RhCo (P-6m2)
functional: MACE-MPA-0 (machine-learned potential)
remark: without LO-TO splitting
highest-frequency Γ mode without LO–TO splitting: 259 1/cm

zinc-blende aluminum monophosphide (F-43m, No. 216)
functional: DFT (PBEsol)
formation energy per atom: -0.58 eV per atom
experimental value: formation enthalpy = -164.5 kJ/mol (298 K, relative to white phosphorus)

SbB3N4 (P-6m2, No. 187)
functional: DFT-LDA
remark: doubtful: it includes the strain energy of another functional's geometry
formation energy per atom: 0.87 eV per atom

ZrNb3Al2C2 (P3m1, No. 156), under an applied pressure of 6 GPa
functional: r2SCAN meta-GGA
D(E) averaged from about 0.2 eV below to about 0.2 eV above EF: 0.356 states/eV per atom

IrCuAl2 (P6_3mc, No. 186), uniaxial strain ε = -2.4% along [1-100]
functional: DFT (PBEsol)
D(E) averaged from about 0.2 eV below to about 0.2 eV above EF: 0.391 states/eV per atom
strain energy: 5.521 meV/atom
axial stress under uniaxial loading (tensile positive): -5.038 GPa

Fe2PtNi9 (P4/mmm, No. 123), +3% (100) biaxial strain
functional: EAM (force field)
strain energy: 8.645 meV/atom
average in-plane stress (σxx + σyy)/2 (tensile > 0): 3.593 GPa

MoSeTe (P-6m2, No. 187)
functional: LDA (VWN)
calculated smallest direct gap: 0.567 eV

Ga5AlN6 (P3m1, No. 156)
functional: DFT-LDA
V/N: 11.0 Å3/atom

sinoite (disilicon dinitride oxide), uniaxial strain ε = -1.2% along [100]
functional: DFT-LDA
remark: doubtful
hole eff. mass (directional harmonic avg.): 2.646 m_e

W4FeNiP6 (C2/m, No. 12)
functional: DFT (PBE)
formation energy per atom: -0.40 eV per atom

Ba2YBiO6 (P4/mmm, No. 123), P4/mmm chemical order, 33% hetero-pairs
functional: DFT-LDA
remark: doubtful
D(E) averaged from about 0.4 eV below to about 0.4 eV above EF: 0.164 states/eV per atom

ScTaInC (P3m1, No. 156), P3m1 chemical order, 17% hetero-pairs
functional: RPBE
remark: doubtful: it includes the strain energy of another functional's geometry
formation energy per atom: -0.54 eV per atom